Task: estimate the PBEsol on HSE06 geometries result for the yttrium-fluorine pair (Y$_{Zr}$–F$_{O}$) in baddeleyite (ZrO$_2$) (charge +1, spin 1/2, on the O site with 3 Zr at a mean 2.09 Å, about C1 symmetry, nucleus: Zr with 7 O at 2.06 to 2.27 Å, 4.3 Å from the atom with the most spin) (remark: the isotropic part lacks core polarization).
Answer: axial ⁹¹Zr hyperfine coupling b (A∥ = a + 2b) -0.45 MHz

Q: What does PBEsol + defect scattering theory give for the vacancy-nitrogen pair (V$_{Ca}$–N$_{i}$) in CaSi [Cmcm] (remark: not checked against measurements)?
A: The residual resistivity in the dilute limit (averaged over directions) is 62.1 μΩ cm per at.%.